Simulation summary

HSE06-D3//r2SCAN+rVV10 gives CF2 on Si0.5Ge0.5(100) whose Si–Ge dimers carry OH on Si and H on Ge, alternating sides along the row (molecular adsorption, coverage 0.82 nm⁻²) (remark: not checked against measurements; one random arrangement of the alloy; at best metastable, as a reacted form is lower in r2SCAN+rVV10) an electronic adsorption energy ΔE_ads, exothermic negative of -0.33 eV.

r2SCAN-D4//PBE0-D3(BJ) gives gaseous HfH2 a S–T gap (positive when the singlet is lower) of 10.4 kJ mol⁻¹.

GGA-PBEsol predicts that a substitutional Mo dopant in fcc Cu (remark: this method missed its lab check) has an isotropic elastic dipole (positive for lattice expansion) of 5.7 eV.

transition-state theory on optB88-vdW//r2SCAN+rVV10 gives the reaction O-H* + Hf(NMe2)4 → O-Hf(NMe2)3* + HNMe2 (Hf(NMe2)4 = tetrakis(dimethylamido)hafnium) at a full inhibitor layer of acetic acid (bound by AcOH + OH* → C2H3O2* + H2O; 0.7 per nm²) on methylated a-SiO2 representing SiOCH, with surface densities of 2.8 nm⁻² for Si-CH3 and 1.4 nm⁻² for OH (cell footprint 1.45 nm², gas pressure set to 10 Pa) (remark: not checked against measurements; one patch of a glass that a learned potential made; the slab may have a lower form; with estimated vibrations) an Arrhenius activation energy of the gaseous product's desorption step, 250 °C of 0.66 eV and a log10 of the first-order rate constant for desorption of the gaseous product in s⁻¹ at 250 °C of 11.4.

PBE0-D3(BJ)//ωB97X-D3(BJ) gives gaseous W(CO)2(NO) (name: dicarbonyl(nitrosyl)tungsten) (remark: not checked against measurements; a ground state's spin is unsure) an adiabatic electron affinity (AEA) of 1.89 eV and a vertical detachment energy (VDE) of the anion of 2.26 eV.

scalar-relativistic r2SCAN predicts that an isolated pair of neutral As and Ag atoms (lowest electronic state found, positive if the Ag end is positive) has a dipole at 1.4 Å internuclear separation of 0.54 D, a dipole at 1.5 Å internuclear separation of 0.97 D, a dipole at 1.6 Å internuclear separation of 1.34 D, a dipole at 1.8 Å internuclear separation of 1.90 D, a dipole at 2 Å internuclear separation of 2.24 D and a dipole at 2.2 Å internuclear separation of 2.41 D.

harmonic transition-state theory on RPBE//rev-vdW-DF2 predicts that SiBr2N(CH3)2* → N(CH3)2* + SiBr2* on Si-terminated C54-TiSi2(111) has a log10 k_fwd (s⁻¹) at 200 °C of 8.5, a log10 k_fwd (s⁻¹) at 300 °C of 9.4, a log10 k_fwd (s⁻¹) at 400 °C of 10.1 and a 300 °C reverse rate constant per site at unit coverages, log10(k/s⁻¹) of 11.6.

r2SCAN+rVV10 gives phosphorus adatom on free-standing single-layer phosphorene (remark: not checked against measurements) a binding energy of the free neutral atom to the sheet (positive if bound) of 1.95 eV.